- MgSc2SiO6 in P21/c, #14: r2SCAN meta-GGA formation energy per atom -3.38 eV/atom
- MgBeF4 in Cmcm, #63: DFT (PBE) formation energy per atom -3.35 eV/atom
- MgNb2N4 in Cc: r2SCAN meta-GGA formation energy per atom -1.13 eV/atom
- KV2O4 in Pmmn, #59: r2SCANh formation energy per atom -2.63 eV/atom
- Si in C2/c: DFT (PBE) formation energy per atom 0.22 eV/atom
- ThPb in Cmcm, #63: r2SCAN meta-GGA formation energy per atom -0.43 eV/atom
- Cs2Cu2Cl5 in P4/mmm, #123: r2SCAN+rVV10 formation energy per atom -1.47 eV/atom
- Li2Ba in P6/mmm, #191: r2SCAN meta-GGA formation energy per atom 0.04 eV/atom